Computed values

Crystal & System & Theory & Remark & Bader atomic charge q(Y) in the electronic ground state [e] & Bader charge of Y with the core hole (hole charge included) [e] \\
\hline
hydroxylated (111) surface of bixbyite-type Y$_2$O$_3$ with a bridging OH coverage of 3.1 nm⁻² & surface Y atom (bonded to 6 O, and to S of the adsorbate; 1.5 Å below the adsorbate-free surface's top heavy atom) beside reacted EtSH (split into C2H5S (on Y) and H (on O)), coverage 0.52 per nm² & r²SCAN on r²SCAN+rVV10 geometries & other products may be lower & 2.21 & 2.49 \\